DFT results

compound	space group	case	functional	Bader charge [e]	shortest Ba-F distance [Å]
BaF2	Fm-3m	(100) surface, fluorite-type structure, 15.5 Å slab, with a stepped cut in a cell of 4.38 × 8.76 Å, for the Ba atom 1.20 Å below the outermost atom	r2SCAN	1.72	2.496